First-principles data

Within r²SCAN, Ca2MnO4 (space group I4/mmm) (remark: not the ground state) is found to have a formation energy of -2.8 eV per atom. LaB4C4 (space group P-6m2, No. 187) was studied in MS2, where its electronic density of states near the Fermi level (within about 0.2 eV) equals 0.407 states/eV per atom. Within PBEsol, Hf2CrMn (space group Fm-3m, No. 225) (uniaxial strain ε = -1% along [111]) is found to have an atomic volume of 16 Å^3/atom. Within HSE06, ordered PbS0.25Te0.75 (space group R-3m, No. 166) (R3m chemical order, 12% hetero-pairs) is found to have a computed E_gap of 0.8 eV. LaAlSiO5 (space group C2/c) was studied in TASK (remark: doubtful), where its hole effective mass mh* harmonically averaged over directions equals 3.272 m_e. Lu3PdNi2 (space group P4/mmm, No. 123) ((100) in-plane biaxial strain of +2%) was studied in MS0, where its electronic density of states near the Fermi level (within about 0.2 eV) equals 0.631 states/eV per atom. BaCeAuTe3 (space group Cmcm) was studied in PBEsol, where its maximum atom-resolved spin moment equals 0.937 Bohr magnetons. Within r²SCAN+rVV10, In4GaP4Sb (space group Imm2) is found to have a computed E_gap of 0.4 eV.